Computed values

PBE+U run on Mg₆CuMnO₈ (P4/mmm, #123) finished: formation energy = -2.65 eV per atom
GGA-PBE run on W₃Ag (P2/m, #10) finished: formation energy = 0.52 eV per atom
vdW-DF-cx run on InGaP2 (P3m1) (remark: doubtful: it includes the strain energy of another functional's geometry) finished: formation energy = -0.23 eV per atom
GGA-PBE run on TaSnS₄ (P2/m, #10) (remark: doubtful: it includes the strain energy of another functional's geometry) finished: formation energy = -0.67 eV per atom
PBE+D3(BJ) run on GaP finished: formation energy = -0.45 eV per atom [experiment: formation enthalpy = -100.4 kJ/mol, or -0.5203 eV/atom (zincblende, 298.15 K)]
PET-OMat-S (machine-learned potential) run on Li₂VSe₂ (I222, #23) finished: formation energy = -0.85 eV per atom
GGA-PBE run on Al₃PAs₂ (Imm2, #44) finished: formation energy = -0.53 eV per atom
MS2 run on monoclinic HfO2 (P21/c) (remark: doubtful: it includes the strain energy of another functional's geometry) finished: formation energy = -3.71 eV per atom [experiment: formation enthalpy = -1113 kJ/mol (monoclinic, 298 K)]
r2SCAN meta-GGA run on Ce₂Zn₁₇ (R3̄m, #166) (remark: doubtful: it includes the strain energy of another functional's geometry) finished: formation energy = -0.25 eV per atom
PET-OMat-S (machine-learned potential) run on Sc₅AlN₆ (C2/m, #12) finished: formation energy = -1.80 eV per atom
r2SCAN+rVV10 run on PtCuSn2 (P-3m1) (remark: doubtful: it includes the strain energy of another functional's geometry) finished: formation energy = -0.35 eV per atom
DFT-LDA run on InGaAl₂N₄ (Pm, #6) (remark: doubtful: it includes the strain energy of another functional's geometry) finished: formation energy = -1.18 eV per atom